Q: What does HSE give for Gd on Mo's site in 2H-MoTe2 (P63/mmc) (with the pure elements as reservoirs) (remark: a hybrid suits this metal reservoir poorly; the guest's 4f shell is frozen; not checked against measurements)?
A: The midgap formation energy is -0.80 eV, the stable charge state q at midgap E<sub>F</sub> is -1 e, the charge-state 0 formation energy (E<sub>F</sub> at the VB maximum) is -0.58 eV, the charge-state -1 formation energy (E<sub>F</sub> at the VB maximum) is -0.19 eV, the charge-state -2 formation energy (E<sub>F</sub> at the VB maximum) is 0.55 eV and the charge-state -3 formation energy (E<sub>F</sub> at the VB maximum) is 1.67 eV.

Q: What does r²SCAN-D4//ωB97X-D3(BJ) give for the ligand redistribution InCl<sub>3</sub>(g) + SiH(CH<sub>3</sub>)<sub>3</sub>(g) → InHCl<sub>2</sub>(g) + SiCl(CH<sub>3</sub>)<sub>3</sub>(g) (remark: not checked against measurements)?
A: The enthalpy of reaction at 298 K is -27.9 kJ/mol.

Task: estimate the r²SCAN on HSE06 geometries result for a defect pair of Zr-site Ga and O-site N in monoclinic ZrO<sub>2</sub> (charge -1, spin 1/2, on the O site with 3 Zr at a mean 2.09 Å, about C1 symmetry, nucleus: Zr with 6 O at 2.05 to 2.30 Å and 1 N at 2.21 Å, 2.21 Å from the atom with the most spin) (remark: this charge is never the stable one).
Answer: ⁹¹Zr quadrupole coupling constant C<sub>Q</sub> -24.3 MHz and Voronoi spin population of the atom -0.010 electrons

Task: estimate the harmonic transition-state theory on optB88-vdW//rev-vdW-DF2 result for the rearrangement of Hf(NH)F3* into Hf(HF)NF2* on the Hf/N termination of HfN(100) (remark: the same calculation in rev-vdW-DF2 missed its lab check on barriers; probably too high; no saddle, and the path may rise further).
Answer: decadic logarithm of the forward rate coefficient in s⁻¹ at 200 °C -18.7, decadic logarithm of the forward rate coefficient in s⁻¹ at 300 °C -13.0 and decadic logarithm of the forward rate coefficient in s⁻¹ at 400 °C -9.0

Q: What does r²SCAN on r²SCAN+rVV10 geometries give for the reaction Si-O + NH3 → Si-NH2 + H-O of one molecule with one Si-O bond in amorphous ZrSiO4 (mean over 3 typical bonds) (remark: the same calculation in r2SCAN+rVV10 missed its lab check on reaction energies; a learned potential made the glass; the search is unsure in glasses with a metal)?
A: The product-state energy with the free molecule plus empty glass as the zero of energy (negative = more stable) is 1.30 eV.

Task: estimate the harmonic transition-state theory on r²SCAN+rVV10//rev-vdW-DF2 result for the reaction MoCp(CO)2(NO)* + H* → Mo(CO)2(NO)* + CpH* on Mo(111) (remark: the same calculation in rev-vdW-DF2 missed its lab check on barriers; an adsorbate's ring lies on the surface, and has nearly left its metal; the saddle is only one stage's, and another may be higher; DFT didn't follow the whole path).
Answer: log10(k<sub>f</sub>/s⁻¹) at 200 °C, per site at unit coverages -3.7, log10(k<sub>f</sub>/s⁻¹) at 300 °C, per site at unit coverages -0.8 and log10(k<sub>f</sub>/s⁻¹) at 400 °C, per site at unit coverages 1.3

Q: What does HSE06 on r²SCAN geometries give for an O atom (bonded to 2 Ga and 2 Zn; 3.79 Å from the defect) at an O vacancy with one H 3.8 Å away (charge -1; as H on metal; the missing O was bonded to 3 Ga; the metals nearest to the vacant site are Ga at 1.4 Å, In at 2.1 Å, Zn at 2.4 Å, Ga at 3.3 Å and Ga at 3.4 Å) in amorphous indium gallium zinc oxide with an atomic ratio of In:Ga:Zn = 1:3:2 (remark: such values missed their lab check; a learned potential made the glass; metals trap two of the electrons, and in HSE06 such forms are almost never as stable as charge +1)?
A: The ¹⁷O C_Q is -2.48 MHz.

Q: What does HSE give for a Si dangling bond (backed by three O) with Sb in place of the Si near the interface of SiO2 on Si0.75Ge0.25(001) strained to Si (3.6 Å into the a-SiO<sub>2</sub> from interface 2) (remark: one site in one model)?
A: The total spin magnetization in charge state 0 is 0.00 Bohr magnetons, the d(Sb–O), shortest bond of the Sb atom, q = 0 is 1.928 angstrom and the IAO charge on the antimony atom (q = 0) is 1.58 e.

Q: What does r²SCAN give for interstitial O paired with Ta substituting for Nb in cubic Nb (Im-3m, cubic) (108 atoms in the defect-free supercell)?
A: The pair separation r(Ta–O) for the most stable structure identified is 5.07 angstrom.

Q: What does optB88-vdW//rev-vdW-DF2 give for the reaction C2H6* → C2H5* + H* on W(110) (remark: not checked against measurements)?
A: The reaction energy for separately adsorbed reactants and products is -0.59 eV.

Task: estimate the HSE result for Ge-site Ru in rutile GeO<sub>2</sub> (charge 0, spin 1, about D2h symmetry, nucleus: O with 3 Ge at 1.88 to 1.91 Å, 3.93 Å from the atom with the most spin, mean of 8 alike).
Answer: principal component of A(¹⁷O) with the smallest absolute value -0.49 MHz, intermediate-magnitude principal value of the ¹⁷O hyperfine tensor -0.53 MHz, ¹⁷O principal hyperfine coupling constant (largest in magnitude) -1.67 MHz and core correction A<sub>1c</sub> to the ¹⁷O Fermi-contact hyperfine coupling 0.18 MHz

Task: estimate the r²SCAN+rVV10 result for a pristine Al-O bond near the interface of amorphous Al<sub>2</sub>O<sub>3</sub> on one-layer WSe<sub>2</sub> (1.8 Å into the amorphous Al2O3 from interface 1, total charge 0, reaction: among the atoms of Al-O + H2, a step that breaks Al-O and H-H and forms Al-H, Al-O and O-H) (remark: one path at one site in one model; not checked against measurements).
Answer: initial-state energy on the reaction path, measured from the bare neutral site and isolated H<sub>2</sub> 0.62 eV and final-state energy on the reaction path, measured from the unreacted neutral site and isolated H<sub>2</sub> 1.10 eV